Computed values

[PBEsol on HSE06 geometries] (001)Ge/GeO2 structure, O vacancy (charge 0; 3.5 Å into the amorphous GeO2 from the interface; nearest its centre are Ge at 1.4 Å, Ge at 1.4 Å and O at 2.6 Å) in a stack (remark: atoms' shifts narrowly missed their lab check; one small model of the interface): average initial-state Ge 2p BE shift due to the defect for 2 atoms 1.4 Å from its center = 0.10 eV, initial-state O 1s core-level shift (CLS) in binding energy due to the defect for a single atom at 2.6 Å from its centre (lower in value of 2 inequivalent sites there) = -0.08 eV, defect-induced initial-state O 1s binding-energy shift averaged over 2 atoms 2.6 Å from the defect center (higher-valued of 2 site types at that distance) = -0.01 eV, defect-induced O 1s BE shift in the initial-state approximation (one atom, 2.7 Å from the defect center) = -0.01 eV, defect-induced O 1s BE shift in the initial-state approximation (one atom, 2.8 Å from the defect center) = -0.12 eV, defect-induced O 1s BE shift in the initial-state approximation (one atom, 2.9 Å from the defect center) = -0.01 eV
[optB88-vdW//rev-vdW-DF2] AlCl3 on Al/Ir-terminated IrAl(110) with 9.8 preadsorbed F atoms/nm², lateral cell area: 1.02 nm² (remark: the same calculation in rev-vdW-DF2 missed its lab check on clean surfaces; the surface itself rearranges; the layer rearranges into a lower form than its reference; an adsorbed state may be short-lived; it may split as it lands; the layer has a lower arrangement that the search missed; the search may have missed a lower arrangement of the layer; may include a further rebuilding of the surface): surface binding energy of the adsorbate, Eb (negative if bound) = -2.34 eV
[rev-vdW-DF2] AlCl3 adsorbed on Al-terminated RuAl(100) precovered with 1.9 chd per nm², 1.61 nm² cell, chd: 1,3-cyclohexadiene: shortest Al-Ru distance (adsorbate Al, surface Ru) = 2.48 Å, d_min(Al_ads-Al_surf) = 2.72 Å, shortest Cl-Al distance (adsorbate Cl, surface Al) = 2.41 Å, d_max(Al-Cl) within the adsorbate = 2.31 Å
[r2SCAN+rVV10] SiH2(NHtBu)2 adsorbed on bare β-Si3N4(0001), coverage 0.67 per nm², intact (remark: partly dissociated, with a bond stretched by over 18%; the surface is metastable, as it has a lower form; at best metastable, as a reacted form is lower in r2SCAN+rVV10): distortion energy of the surface on adsorption = 1.58 eV, adsorbate contribution to the deformation energy = 5.02 eV, ΔE_int of the deformed adsorbate and slab = -12.25 eV, Ec^nl contribution to E_ads = -0.80 eV
[transition-state theory on RPBE//r2SCAN+rVV10] fluorinated bixbyite In2O3(111), with 10.1 F per nm², etch step *InF3 + *O + HF(g) + H2O(g) → *InF3-F + *O-H + H2O(g) (HF splitting its H-F bond over InF3 and O, with H2O as the proton's relay), at a site with one In that starts bonded to O at 2.09, O at 2.17, O at 2.29, F at 2.11, F at 2.16 and F at 2.24 Å, 1.78 nm² cell (remark: not checked against measurements; a higher saddle may lie on the way; a lower path may exist; a surface atom is also pulled from its site; the products lie above the transition state; the surface has many forms, and lower ones may exist): log10 of the elementary-step rate constant in s⁻¹ from the adsorbed state at T = 25 °C = -3.8, log10 of the elementary-step rate constant in s⁻¹ from the adsorbed state at T = 250 °C = 3.4, log10 of the elementary-step rate constant in s⁻¹ from the adsorbed state at T = 600 °C = 7.3
[r2SCAN meta-GGA] amorphous In-Ga oxide (In:Ga = 1:5), O atom (bonded to 3 Ga at 1.87 to 1.93 Å), defect-free, quenched sample 8 (remark: such values missed their lab check; a learned potential made the glass): oxygen-17 quadrupolar coupling C_Q = 7.28 MHz, ηQ = 0.47
[r2SCAN+rVV10] glassy ZrF4, reaction Zr(OCH3)2* + F* + CH3OH(g) → Zr(OCH3)3* + HF(g) at a top Zr atom (originally bonded to 6 F), A = 1.39 nm² per surface cell (remark: not checked against measurements; a state may be metastable; one site of one small amorphous model): ligand uptake energy (negative = exothermic) = 0.29 eV
[ωB97M-V/C-PCM//B3LYP-D4] Si-O cleavage by aqueous acetic acid in a SiF3-OSi(OH)3 cluster representing SiO2, microsolvated by 3 extra waters, 1 mol/L etchant, associative route, not the most favorable path found (remark: this method missed its lab check): ΔG‡(25 °C, largest rise from reactants or any earlier minimum) = 66.4 kJ mol⁻¹
[PBEsol on HSE06 geometries] diamond-cubic Ge, Ti at an interstitial site (Ti_i), at the measured lattice, charge +2, spin 1, about C3v symmetry, nucleus: Ge with 4 Ge at 2.44 to 2.45 Å, 6.19 Å from the atom with the most spin, mean of 6 alike (remark: the isotropic part lacks core polarization): ⁷³Ge isotropic HF parameter a = -2.63 MHz, uniaxial part (A∥ − A_iso)/2 of the Ge-73 hyperfine tensor = -0.10 MHz
[LAK on r2SCAN geometries] amorphous Ga-Zn oxide (Ga:Zn = 1:5), Zn atom (bonded to 4 O; to 5 O without the defect; 2.48 Å from the defect) at interstitial H (charge -1; as H on metal; nearest metals Zn at 1.6 Å, Zn at 1.7 Å, Zn at 2.5 Å, Zn at 3.0 Å and Ga at 3.0 Å) (remark: such values missed their lab check; a learned potential made the glass; usually not the lowest form at this charge; includes a lasting rearrangement of the glass; the sign means little, as η is near 1): ⁶⁷Zn quadrupole coupling C_Q (eQV_zz/h) = -11.8 MHz
[rev-vdW-DF2] dissociation of adsorbed CH3OH to adsorbed CH3 and OH on the Mo(321) surface with N(CH3)2 preadsorbed at a coverage of 3.6 nm⁻², lateral cell area: 1.11 nm²: C–O distance in the transition state, breaking bond = 1.94 Å, imaginary frequency of the transition state (magnitude, rigid slab) = 479 cm⁻¹, net atomic Bader charges summed over the adsorbate in the transition state = -0.35 e, zero-point energy correction to the forward activation energy = -0.10 eV
[r2SCAN meta-GGA] α-quartz GeO2 [P3121], Co on Ge's site (remark: this charge state isn't settled): Bader charge of the Co atom in charge state +4 = 1.69 e, Bader charge of the Co atom in charge state +1 = 1.84 e, Bader charge of the Co atom in charge state 0 = 1.84 e, Bader charge of the Co atom in charge state -1 = 1.68 e, Bader charge of the Co atom in charge state -2 = 1.36 e
[r2SCAN ΔSCF] rhombohedral LaAlO3 [R-3c], Bi on Al's site, charge 0, atom: O with 1 Al at 1.78 Å, 1 Bi at 2.20 Å and 4 La at 2.40 to 3.26 Å, 2.2 Å from the defect (remark: such values missed their lab check): O 1s core-level binding energy shift from the defect-free crystal = -0.57 eV, initial-state component of the oxygen 1s XPS chemical shift, referenced to the defect-free host = -0.25 eV, ΔEB(O 1s) due to final-state effects (vs. the pristine host) = -0.32 eV
[RPBE//rev-vdW-DF2] reaction Rh(acac)(CO)2* → Rh(CH3C(O)CHC(CH2)O)(CO)2* + H* on Rh(211) precovered with 5.6 CH3 per nm², 1.78 nm² cell, acac: acetylacetonate (remark: it binds differently on the clean surface): ΔΔE_TS (covered − clean, each vs. gas phase) = 2.66 eV
[r2SCAN meta-GGA] Cu diffusion along the coincidence interface of Ru(0001) with TiN(001), lattices matched 16:11 by surface cells, in-plane rotation 4.3°, TiN lattice strained to fit by 3.1% and -0.2% (remark: this method missed its lab check; an idealized interface): Em of the Cu–vacancy complex on Ru sites, ∥ [2-1-10] = 2.84 eV, Em of the Cu–vacancy complex on Ru sites, ∥ [01-10] = 2.84 eV
[PBEsol + harmonic transition-state theory on rescaled r2SCAN geometries and vibrations] hexagonal MoP [No. 187], F diffusing interstitially, fastest diffusion direction [001], 1 bar F2, dilute limit assumed, compound formation neglected (remark: not checked against measurements): log10 P (permeability in atoms/m/s, T = 100 °C) = -27.2, log10 P (permeability in atoms/m/s, T = 400 °C) = -6.8, log10 P (permeability in atoms/m/s, T = 800 °C) = 2.7
[r2SCAN + T-matrix] cubic BAs [No. 216], F incorporated on the As sublattice (F_As), charge state 0, optimized geometry with off-center F (remark: not checked against measurements): frequency of the lowest phonon-scattering resonance, sharp or broad, determined from scattering phase shifts = 3.4 THz
[optB88-vdW//rev-vdW-DF2] Cl loss from adsorbed AlCl2 to give AlCl* and Cl* on the Al/Co termination of CoAl(110) after preadsorption of 5.5 P atoms nm⁻², lateral cell area: 0.91 nm² (remark: the same calculation in rev-vdW-DF2 missed its lab check on clean surfaces' barriers; the program warned about an electronic state; the saddle has no imaginary mode on a rigid slab; the surface itself rearranges): activation barrier relative to the adsorbed reactant = 1.05 eV
[DFT (PBEsol)] rutile TiO2 with 1 W for Ti and 2 N for O in 16 formula units, lowest arrangement found, stress-free, space group Fmm2 (remark: not checked against measurements): calculated energy gap = 1.78 eV
[HSE06 ΔSCF on r2SCAN+rVV10 geometries] bare monoclinic ZrO2(-111), O atom (bonded to C, and to Zr of the surface) of intact adsorbed CF3COOH, coverage 0.75 per nm² (remark: its lab check passed, but had no case like this; at best metastable, as a reacted form is lower; a bond of the surface opens): EB(O 1s) (adsorbate-free surface E_vac = 0, calibrated to one experimental line) = 536.45 eV, EB(O 1s) − EB(substrate O 1s) = 1.27 eV
[HSE06-D3//r2SCAN+rVV10] SiH(NMe2)3 adsorbed on aminated monoclinic HfO2(001), with 3.8 bridging NH2 and 3.8 bridging OH per nm², molecularly adsorbed at 0.95 per nm² (remark: not checked against measurements; the surface is metastable, as it has a lower form): adsorption energy, negative when adsorption is favourable = -1.05 eV
[HSE06 hybrid DFT] monoclinic ZrO2 (P21/c) alloyed with Ba and Mo at 3.12% and 3.12% of the metal sites, respectively, 0 GPa, Zr30BaMoO64 quasirandom supercell, single configuration (remark: not checked against measurements): orientationally averaged ε∞ = 4.57
[HISS] interstitial H near the pseudomorphic Al0.5Ga0.5N/GaN(0001) interface, GaN side of interface 1 ((0001) Ga face, adjoining Al0.5Ga0.5N), distance 2.7 Å, bonded neighbors 1 N for charge +1 and 3 Ga for charge -1 (remark: one site in one model; a metastable level in HSE06; its depth differs with its charge; the same calculation in HSE06 missed its lab check): energy of the 0/-1 transition level relative to the valence-band edge of GaN = 2.41 eV
[HSE06 on r2SCAN+rVV10 geometries] silicon-doped, cation-deficient AlN, hexagonal BN-like polymorph with planarity enforced, 6.25% dopant and 2.08% compensating vacancies on cation sites, on a wurtzite-phase (0001) template at +2% epitaxial strain, single quasirandom Al44Si3N48 supercell (remark: not checked against measurements): anion-aligned VBM shift from the wurtzite film = 0.13 eV, lowest unoccupied level with respect to that of the wurtzite film, using the anions for alignment = 0.82 eV
[RPBE on r2SCAN geometries] RuSi [Pm-3m], Rh migration by the vacancy mechanism, on Si's site, paired with a vacancy of Si (remark: not checked against measurements): Eb(solute–vacancy), with Eb > 0 for attraction = 0.03 eV
[RPBE//rev-vdW-DF2] reaction Al(C2H5)(MeCp)* → Al(C2H5)* + (MeCp)* on Al-terminated D023-ZrAl3(110) (remark: this method puts whole depositions too far uphill): reaction energy for separately adsorbed reactants and products = -0.49 eV
[DD-RSH-CAM] CdI2-type HfS2, Ba incorporated on the Hf sublattice (Ba_Hf): (0/2+) transition level above the valence band = 0.84 eV, (0/2+) transition level below the conduction band = 1.22 eV
[r2SCAN molecular dynamics] initially bare Cu(111), after adding 9.1 Cl per nm², one impact of a neutral 15 eV Ar atom, incident along the normal, aimed at a point 0.1 Å from the highest Cu atom, on a line that passes 1.83 Å from Cl 1.6 Å above the top and 1.97 Å from Cl 1.6 Å above the top, slab at 0 K, depths below the host's highest atom, negative above it (remark: one trajectory, not a mean): E_kin,slab(t = 320.7 fs) = 5.78 eV, E_kin,slab(t = 360.9 fs) = 4.32 eV
[DFT-LDA] anatase polymorph of TiO2 with 1 In and 1 Sb incorporated substitutionally at Ti sites for every 16 formula units, stress-free, lowest-energy arrangement identified (remark: the same calculation in r2SCAN+rVV10 missed its lab check; the rutile cell can't hold a distortion that may lower it; these methods wrongly put other TiO2 phases below rutile): energy relative to rutile = 4.4 meV per formula unit
[r2SCAN meta-GGA] O vacancy with added 2 F near the interface of SiO2 on Si0.75Ge0.25(001) strained to Si, 0.4 angstroms inside the SiO2 (amorphous) from interface 1 (remark: one site in one model; shallow levels aren't counted): charge state stable throughout the band gap of Si0.75Ge0.25 = 0.00 e
[rev-vdW-DF2] unmodified GaN (10-10) surface, ordered monolayer of the carboxylic acid C12H22O2 (R-COOH → RCOO* + H*, R = undec-10-enyl, H* on a surface anion), coverage 3.04 molecules nm⁻², 1 per surface cell (remark: not checked against measurements): ΔE_rxn per molecule (vs uncoated surface + gas, negative if favourable) = -4.18 eV, reaction energy per unit area relative to the uncoated surface and gas-phase molecules (negative = favorable) = -12.7 eV/nm²
[HSE06 hybrid DFT] rutile TiO2 [No. 136], Fe incorporated on the Ti sublattice (Fe_Ti), total spin moment of 3 μB in the +1 charge state and 4 μB in the 0 charge state (remark: one charge is never the lowest (negative U); the spin is unsure; depends on the cell's size): generalised configuration coordinate offset ΔQ between the +1 and 0 charge states = 3.04 amu^½ Å, largest atomic displacement between the +1 and 0 charge states = 0.20 Å